Crystal & Symmetry & Case & Theory & Remark & E$_{vac}$ − E$_{F}$ [eV] \\
\hline
LaPtPdIn & P-6m2 & (11-20) surface, 11.5 Å film & optB88-vdW & - & 3.77 \\
SrRhSn & P4/nmm & (1 0 0) surface, thickness t = 11.2 Å & HSE06 & - & 3.12 \\
FeCoNi$_{2}$ & P$\bar{3}$m1 & (11$\bar{2}$0) surface, thickness t = 4.9 Å & optB88-vdW & - & 4.24 \\
Ag$_{2}$CuIn$_{4}$ & C2/m & (1 1 0) surface, thickness t = 8.1 Å & r2SCAN+SOC & - & 4.08 \\
CoPt$_{5}$ & Cmmm & (1 0 0) surface, thickness t = 7.7 Å & r2SCAN & - & 5.42 \\
AgCu$_{2}$Al$_{4}$ & I4mm & (1 0 0) surface, thickness t = 5.5 Å & WC & doubtful: the cells may differ in a second way, such as a distortion that only some of them made, so their differences needn't come from the stated change & 3.90 \\
Co$_{4}$PtNi$_{2}$ & R3m & (11$\bar{2}$0) surface, thickness t = 3.8 Å & PBEsol & - & 4.74 \\
Nb3W4Mo4 & - & (100) film, about 14 Å thick (on the ordered crystal's own axes), with Al for the outermost W & r2SCAN & - & 4.58 \\